{"formula": "bond-breaking step that turns adsorbed CH3N(C)CH2CH2N(CH)CH3 into adsorbed CH3N(C)CH2CH2N(C)CH3 plus hydrogen adatom on Al/Co-terminated CoAl(110)", "xc": "RPBE//rev-vdW-DF2", "remark": "no saddle was found on the path; the top lies below the separated reactants or products", "energy of the proposed path's top above the adsorbed reactant [eV]": -0.08}
{"formula": "Hf0.5Zr0.5O2 with the monoclinic P21/c structure and dual cation substitution by Lu (6.25%) and Ta (6.25%)", "case": "zero external stress, random alloy modelled by one Hf14Zr14Lu2Ta2O64 SQS", "xc": "GGA-PBEsol", "remark": "not checked against measurements", "energy relative to the polar Pca21 phase [meV per formula unit]": -53.1}
{"formula": "MoO2Cl2* dissociation to MoO2Cl* + Cl* over the hexagonal MoSi2(10-11) surface with Si termination", "xc": "rev-vdW-DF2", "Mo-Cl distance in the transition state (breaking bond) [Å]": 3.11, "magnitude of the transition state's imaginary frequency (rigid slab) [cm-1]": 39, "net Bader charge on the adsorbate in the transition state [e]": -2.59, "zero-point correction to the forward barrier [eV]": -0.01}
{"formula": "pristine Ni(100)", "case": "surface Ni atom (bonded to 8 Ni; level with the surface's top heavy atom; one of 16 alike)", "xc": "r2SCAN+rVV10", "shortest bond length Ni-Ni [Å]": 2.41, "longest bond length Ni-Ni [Å]": 2.45}
{"formula": "aqueous-phase scission by H3PO4 of the phosphorus–oxygen bond in PO(OH)2-OSi(OH)3 (a cluster representing phosphorus-doped silica glass)", "case": "3 extra explicit H2O, [etchant] = 1 M, direct route, no adduct", "xc": "r2SCAN-D4/SMD//B3LYP-D4", "remark": "this method missed its lab check", "Gibbs energy of the reactant complex relative to the separated reactants (25 °C) [kJ/mol]": -26.4, "Gibbs energy of the transition state relative to the separated reactants (P-O forms, P-O breaks and H transfer, 25 °C) [kJ/mol]": 120.0, "Gibbs energy of the product complex relative to the separated reactants (25 °C) [kJ/mol]": -3.6}
{"formula": "a free-standing (110) film of 8 cation layers cut from polar orthorhombic (Pca21) HfO2", "case": "polar axis c, with 3 HCl taken up on each face per 36 Å² cell", "xc": "r2SCAN+rVV10", "remark": "not checked against measurements; some molecules are loosely bound and turn easily; sensitive to the arrangement of H", "mean cation Bader charge in cation layer 7 (counted from the face with the higher vacuum level) [e]": 2.65, "mean cation Bader charge in cation layer 8 (counted from the face with the higher vacuum level) [e]": 2.59}
{"formula": "Pca21-phase Hf0.5Zr0.5O2 doped with 3.12% Al and 3.12% Sc (cation-site basis) and containing 1.56% compensating O vacancies (O-site basis)", "case": "σ = 0, Hf15Zr15AlScO63 SQS (one configuration), monodomain, direction 1 = longest axis, direction 3 = +P defined from the fluorite structure", "xc": "r2SCAN+rVV10", "remark": "not checked against measurements", "piezoelectric constant e33 [C/m²]": -1.46, "piezoelectric constant e31 [C/m²]": -1.67, "piezoelectric constant e32 [C/m²]": -1.60, "piezoelectric constant e15 [C/m²]": -0.21, "piezoelectric constant e24 [C/m²]": 0.71}
{"formula": "the aqueous cleavage of the Si-N bond of Si(CH3)2(NH2)-NHSiH3 (a cluster model of SiCN) by acid hydrolysis with H3O⁺", "case": "3 further explicit waters, etchant at 1 mol/L, an alternative to the lowest path found, associative path", "xc": "PBE0-D3(BJ)/SMD//B3LYP-D4", "remark": "this method missed its lab check; ωB97M-V's Si-N barriers are far below those from measured etch rates", "Gibbs energy barrier at 25 °C (largest rise from the reactants or any minimum reached first) [kJ/mol]": 66.1}
{"formula": "*C2H2 → *CHC + *H on Mo3Si(110) (Si-terminated)", "xc": "rev-vdW-DF2", "remark": "not checked against measurements", "reaction energy (each species adsorbed separately) [eV]": 0.52}
{"formula": "an isolated pair of neutral Be and Hg atoms", "case": "lowest electronic state found, spin-unrestricted", "xc": "scalar-relativistic CCSD(T)", "remark": "unlike r2SCAN's", "net number of unpaired spins (1.5 Å apart)": 0.00}
{"formula": "cubic Ge", "sg": "Fd-3m", "case": "As_Ge at the (111) extrinsic stacking fault, charge state 0, with its electron or hole retained, as under heavy doping", "xc": "HSE06 on r2SCAN geometries (VASP)", "remark": "not checked against measurements; the cell has little or no gap", "segregation energy (on the site nearest the fault plane, negative if bound) [eV]": -0.008, "segregation energy (on the lowest site near the fault, negative if bound) [eV]": -0.034}
{"formula": "shorted capacitor of wurtzite Al0.67Sc0.33N (0001) on Pt(111) and under Ti-ended TiN(111)", "case": "8 cation planes thick, ordered alloy with zigzag chains of the rarer cation, fcc Pt and rock-salt TiN strained to fit the film, abrupt single-domain model", "xc": "RPBE on r2SCAN+rVV10 geometries", "remark": "not checked against measurements; the top electrode is strained by up to 5.6%; such voltages were far off in lab checks, mostly with the wrong sign", "built-in voltage (top electron barrier minus bottom, at zero displacement field) [V]": -0.73}